First-principles data

Within LAK on r²SCAN geometries, cubic diamond (Fd-3m) with 1.56% substitution of C by Te (dopant density 2.8×10²¹ cm⁻³) (neutral impurities periodically arranged on sites of 3m symmetry, undoped crystal's r2SCAN cell dimensions, no spin-orbit interaction) (remark: not checked against measurements; another form is close in energy, and other methods may prefer it) is found to have a mean position of the Te p level within the conduction band, referenced to E$_v$ of 5.48 eV, a bottom of the Te p level in the conduction band (above the valence band edge) of 4.96 eV, a top of the Te p level in the conduction band above the valence band edge of 5.79 eV, an occupancy of the Te-derived p level in the CB of 0.0 % and a share on Te of the Te p level in the conduction band of 32 %.